| crystal | space group | case | method | remark | result |
|---|---|---|---|---|---|
| OH-covered SiO2 (101) surface (α-cristobalite model) with 4.9 (Si-O)3Si-OH groups per nm² | - | etch step (*O)3Si(OH) + H2O(g) + H2O(g) → (*O)2Si(OH)2 + *OH + H2O(g) (H2O breaking the Si-O back bond, with a second H2O as the proton's relay), 1.63 nm² surface cell | HSE06-D3(BJ)//r2SCAN+rVV10 | not checked against measurements; a better way to the gas may need less | desorption energy of the gaseous product 0.34 eV |
| gaseous SbMe2⁻ | - | singlet, anion of: dimethylantimony | ωB97X-D3(BJ) | - | Sb-C distance (center to ligand) 2.197 Å; C-Sb-C angle 92 degrees |
| acetic acid adsorbed on amorphous HfO2 with 6.7 F per nm² | - | adsorbed without dissociation, 0.84/nm² | rev-vdW-DF2//r2SCAN+rVV10 | not checked against measurements; one small patch, and a learned potential made the glass; the surface is metastable, as it has a lower form; at best metastable, as a reacted form is lower in r2SCAN+rVV10; a bond of the surface opens | adsorption energy (negative if bound) -1.43 eV |
| ZrO2:(Y,F) in the polar Pca2₁ phase, 6.25% cation-site Y and 3.12% anion-site F | - | fully relaxed, one Zr30Y2O62F2 SQS, uniform shift-across (SA) switching path through Pbcm, O passing through the cation planes | GGA-PBEsol | not checked against measurements | switching barrier 131.6 meV per formula unit; energy of the reversed state relative to the start, with the dopants left in place 0.0 meV per formula unit; spontaneous polarization (half the charge switched along c) 64.5 μC/cm² |
| GaAs | - | N in an interstitial position | HSE | a lower state may be missing; spin-orbit coupling matters here, and is left out; a charge may not be stable; this method missed its lab check | transition level above valence band (+1/0) 0.09 eV; transition level below conduction band (+1/0) 1.26 eV |
| ZrO2 in space group Pca2₁ (No. 29) | - | in-plane lattice fixed to the polar phase's (001) plane at -2% biaxial strain, most stable orientation of this phase | LDA | not checked against measurements | shortest edge of the pseudocubic cell 4.916 Å; middle edge of the pseudocubic cell 5.109 Å; longest edge of the pseudocubic cell 5.232 Å |
| elementary step CH2CCCH2CHC* + O* → CH2CCCHCHC* + OH* on Ir(211) | - | - | harmonic transition-state theory on rev-vdW-DF2 | this method missed its lab check on barriers | log10 of the forward rate constant in s⁻¹ (200 °C, per site at unit coverages) 1.3; log10 of the forward rate constant in s⁻¹ (300 °C, per site at unit coverages) 3.3; log10 of the forward rate constant in s⁻¹ (400 °C, per site at unit coverages) 4.7; log10 of the backward rate constant in s⁻¹ (300 °C, per site at unit coverages) 2.5 |
| the reaction TaH(Cp)* → Ta(Cp)* + H* on Si-terminated TaSi2(10-12) | - | - | rev-vdW-DF2 | this method missed its lab check | activation barrier from the adsorbed reactant 0.58 eV |
| bixbyite In2O3 | #206 | F in an interstitial position neighboring a F-on-O substitution, charge +1, spin 1/2, about C1 symmetry, nucleus: In with 5 O at 2.10 to 2.23 Å and 1 F at 2.16 Å, 2.23 Å from the atom with the most spin | PBEsol on HSE06 geometries | the isotropic part lacks core polarization | isotropic ¹¹⁵In hyperfine coupling a -107 MHz; axial ¹¹⁵In hyperfine coupling b (A∥ = a + 2b) 4.27 MHz |
| nickel-doped tetragonal ZrO2 (space group P42/nmc) with Ni on 3.12% of its cation sites and compensating vacancies on 1.56% of its O sites | - | σ = 0, single SQS configuration, Zr31NiO63 | r2SCAN+rVV10 | not checked against measurements | mean optical permittivity 5.10 |
| first intermediate in the aqueous cleavage of the Si-O bond of Si(OH)3-OH by HF with HCl | - | 3 further explicit waters, etchant at 1 mol/L, its parts already together, associative path; at this point: adduct | B3LYP-D4/C-PCM | - | Si-O distance (bond to the leaving group) 1.681 Å; Si-F distance (new bond) 1.731 Å; angle between the new bond and the bond to the leaving group 90 degrees |
| 4H-SiC(000-1), with one H on each top C atom | - | surface C atom (bonded to 3 Si, and to O of the adsorbate; level with the adsorbate-free surface's top heavy atom) beside reacted atomic O (turned into OH (with H from the slab, on C)), coverage 1.02 per nm² | PBEsol ΔSCF on r2SCAN+rVV10 geometries | other products may be lower | core-level C 1s binding energy (from the vacuum level of the adsorbate-free surface, calibrated to one measured line) 287.80 eV; core-level C 1s binding-energy shift (relative to the substrate's own line) 1.65 eV |